{"compound": "the gas-phase reaction WMe6 + NH3 → WMe5(NH2) + CH4", "method": "transition-state theory on ωB97M-V//PBE0-D3(BJ)", "remark": "not checked against measurements; the barrier from the reactants' complex may be much higher", "log10(k′/s⁻¹), with k′ the pseudo-first-order rate constant at 100 Pa co-reactant and 200 °C": -5.4, "log10(k′/s⁻¹), with k′ the pseudo-first-order rate constant at 100 Pa co-reactant and 300 °C": -4.1, "log10(k′/s⁻¹), with k′ the pseudo-first-order rate constant at 100 Pa co-reactant and 400 °C": -3.2}
{"compound": "the gas-phase reaction Ti(OiPr)4 + H2 → TiH(OiPr)3 + iPrOH", "method": "transition-state theory on PBE0-D3(BJ)", "remark": "not checked against measurements; the saddle lies below the separated products", "log10(k′/s⁻¹), with k′ the pseudo-first-order rate constant at 100 Pa co-reactant and 200 °C": -10.9, "log10(k′/s⁻¹), with k′ the pseudo-first-order rate constant at 100 Pa co-reactant and 300 °C": -8.3, "log10(k′/s⁻¹), with k′ the pseudo-first-order rate constant at 100 Pa co-reactant and 400 °C": -6.4}
{"compound": "gas-phase reaction SiHMe3 + HF → SiHMe2F + CH4", "method": "transition-state theory on ωB97M(2)//PBE0-D3(BJ)", "remark": "not checked against measurements; the barrier from the reactants' complex may be much higher", "log10(k′/s⁻¹), with k′ the pseudo-first-order rate constant at 100 Pa co-reactant and 200 °C": -14.0, "log10(k′/s⁻¹), with k′ the pseudo-first-order rate constant at 100 Pa co-reactant and 300 °C": -11.0, "log10(k′/s⁻¹), with k′ the pseudo-first-order rate constant at 100 Pa co-reactant and 400 °C": -8.9}
{"compound": "gas-phase reaction SiMe3Cl + H2O → SiMe3(OH) + HCl", "method": "transition-state theory on PBE0-D3(BJ)", "remark": "not checked against measurements; the barrier from the reactants' complex may be much higher", "log10(k′/s⁻¹), with k′ the pseudo-first-order rate constant at 100 Pa co-reactant and 200 °C": -8.8, "log10(k′/s⁻¹), with k′ the pseudo-first-order rate constant at 100 Pa co-reactant and 300 °C": -6.8, "log10(k′/s⁻¹), with k′ the pseudo-first-order rate constant at 100 Pa co-reactant and 400 °C": -5.4}
{"compound": "the gas-phase reaction HfCp2Me2 + HF → HfCpMe2F + CpH", "method": "transition-state theory on ωB97M(2)//PBE0-D3(BJ)", "remark": "not checked against measurements; the barrier from the reactants' complex may be much higher", "log10(k′/s⁻¹), with k′ the pseudo-first-order rate constant at 100 Pa co-reactant and 200 °C": -5.3, "log10(k′/s⁻¹), with k′ the pseudo-first-order rate constant at 100 Pa co-reactant and 300 °C": -3.8, "log10(k′/s⁻¹), with k′ the pseudo-first-order rate constant at 100 Pa co-reactant and 400 °C": -2.7}
{"compound": "gas-phase reaction P(OtBu)3 + H2O → P(OH)(OtBu)2 + tBuOH", "method": "transition-state theory on ωB97M-V//PBE0-D3(BJ)", "remark": "not checked against measurements; the barrier from the reactants' complex may be much higher", "log10(k′/s⁻¹), with k′ the pseudo-first-order rate constant at 100 Pa co-reactant and 200 °C": -17.3, "log10(k′/s⁻¹), with k′ the pseudo-first-order rate constant at 100 Pa co-reactant and 300 °C": -13.9, "log10(k′/s⁻¹), with k′ the pseudo-first-order rate constant at 100 Pa co-reactant and 400 °C": -11.5}
{"compound": "gas-phase reaction Al(NEtMe)3 + H2O → Al(NEtMe)2(OH) + HNEtMe", "method": "transition-state theory on ωB97M-V//PBE0-D3(BJ)", "remark": "not checked against measurements; the saddle lies below the separated products; the reactants first form a complex; the barrier from the reactants' complex may be much higher", "log10(k′/s⁻¹), with k′ the pseudo-first-order rate constant at 100 Pa co-reactant and 300 °C": 6.3, "log10(k′/s⁻¹), with k′ the pseudo-first-order rate constant at 100 Pa co-reactant and 400 °C": 5.6}
{"compound": "gas-phase reaction Y(OiPr)3 + NH3 → Y(NH2)(OiPr)2 + iPrOH", "method": "transition-state theory on ωB97M(2)//PBE0-D3(BJ)", "remark": "not checked against measurements; the saddle lies below the separated products; the reactants first form a complex; the barrier from the reactants' complex may be much higher", "log10(k′/s⁻¹), with k′ the pseudo-first-order rate constant at 100 Pa co-reactant and 200 °C": -1.1, "log10(k′/s⁻¹), with k′ the pseudo-first-order rate constant at 100 Pa co-reactant and 300 °C": 0.6, "log10(k′/s⁻¹), with k′ the pseudo-first-order rate constant at 100 Pa co-reactant and 400 °C": 1.7}
{"compound": "gas-phase reaction Sn(OiPr)4 + NH3 → Sn(NH2)(OiPr)3 + iPrOH", "method": "transition-state theory on ωB97M(2)//PBE0-D3(BJ)", "remark": "not checked against measurements; the saddle lies below the separated products; the barrier from the reactants' complex may be much higher", "log10(k′/s⁻¹), with k′ the pseudo-first-order rate constant at 100 Pa co-reactant and 200 °C": 0.5, "log10(k′/s⁻¹), with k′ the pseudo-first-order rate constant at 100 Pa co-reactant and 300 °C": 0.8, "log10(k′/s⁻¹), with k′ the pseudo-first-order rate constant at 100 Pa co-reactant and 400 °C": 1.1}
{"compound": "gas-phase reaction Ta(OMe)5 + H2O → Ta(OH)(OMe)4 + MeOH", "method": "transition-state theory on r2SCAN-D4//PBE0-D3(BJ)", "remark": "not checked against measurements; the saddle lies below the separated products; the reactants first form a complex; the barrier from the reactants' complex may be much higher", "log10(k′/s⁻¹), with k′ the pseudo-first-order rate constant at 100 Pa co-reactant and 200 °C": 4.5, "log10(k′/s⁻¹), with k′ the pseudo-first-order rate constant at 100 Pa co-reactant and 300 °C": 4.0, "log10(k′/s⁻¹), with k′ the pseudo-first-order rate constant at 100 Pa co-reactant and 400 °C": 3.7}
{"compound": "gas-phase reaction TeF2 + NH3 → TeF(NH2) + HF", "method": "transition-state theory on ωB97M(2)//PBE0-D3(BJ)", "remark": "not checked against measurements; the barrier from the reactants' complex may be much higher", "log10(k′/s⁻¹), with k′ the pseudo-first-order rate constant at 100 Pa co-reactant and 200 °C": -5.3, "log10(k′/s⁻¹), with k′ the pseudo-first-order rate constant at 100 Pa co-reactant and 300 °C": -4.0, "log10(k′/s⁻¹), with k′ the pseudo-first-order rate constant at 100 Pa co-reactant and 400 °C": -3.0}
{"compound": "gas-phase reaction Rh(MeCp)(chd) + H2 → RhH(chd) + MeCpH", "system": "chd: 1,3-cyclohexadiene", "method": "transition-state theory on ωB97M(2)//PBE0-D3(BJ)", "remark": "not checked against measurements; the saddle lies below the separated products; oxidative addition wasn't searched", "log10(k′/s⁻¹), with k′ the pseudo-first-order rate constant at 100 Pa co-reactant and 200 °C": -19.2, "log10(k′/s⁻¹), with k′ the pseudo-first-order rate constant at 100 Pa co-reactant and 300 °C": -14.0, "log10(k′/s⁻¹), with k′ the pseudo-first-order rate constant at 100 Pa co-reactant and 400 °C": -10.6}
{"compound": "gas-phase reaction InF3 + H2S → InF2(SH) + HF", "method": "transition-state theory on PBE0-D3(BJ)", "remark": "not checked against measurements; the saddle lies below the separated products; the reactants first form a complex; the barrier from the reactants' complex may be much higher; at the collision or kT/h limit", "log10(k′/s⁻¹), with k′ the pseudo-first-order rate constant at 100 Pa co-reactant and 400 °C": 6.8}
{"compound": "the gas-phase reaction TaI5 + SiH4 → TaHI4 + SiH3I", "method": "transition-state theory on CCSD(T)//PBE0-D3(BJ)", "remark": "not checked against measurements", "log10(k′/s⁻¹), with k′ the pseudo-first-order rate constant at 100 Pa co-reactant and 200 °C": -4.9, "log10(k′/s⁻¹), with k′ the pseudo-first-order rate constant at 100 Pa co-reactant and 300 °C": -3.6, "log10(k′/s⁻¹), with k′ the pseudo-first-order rate constant at 100 Pa co-reactant and 400 °C": -2.6}
{"compound": "gas-phase reaction RhCp(cod) + H2 → RhH(cod) + CpH", "system": "cod: 1,5-cyclooctadiene", "method": "transition-state theory on CCSD(T)//PBE0-D3(BJ)", "remark": "not checked against measurements; the saddle lies below the separated products; oxidative addition wasn't searched", "log10(k′/s⁻¹), with k′ the pseudo-first-order rate constant at 100 Pa co-reactant and 200 °C": -14.6, "log10(k′/s⁻¹), with k′ the pseudo-first-order rate constant at 100 Pa co-reactant and 300 °C": -11.4, "log10(k′/s⁻¹), with k′ the pseudo-first-order rate constant at 100 Pa co-reactant and 400 °C": -9.2}
{"compound": "the gas-phase reaction TiCp2Me2 + H2O → TiCp2Me(OH) + CH4", "method": "transition-state theory on ωB97M-V//PBE0-D3(BJ)", "remark": "not checked against measurements; the barrier from the reactants' complex may be much higher", "log10(k′/s⁻¹), with k′ the pseudo-first-order rate constant at 100 Pa co-reactant and 200 °C": -8.5, "log10(k′/s⁻¹), with k′ the pseudo-first-order rate constant at 100 Pa co-reactant and 300 °C": -6.7, "log10(k′/s⁻¹), with k′ the pseudo-first-order rate constant at 100 Pa co-reactant and 400 °C": -5.5}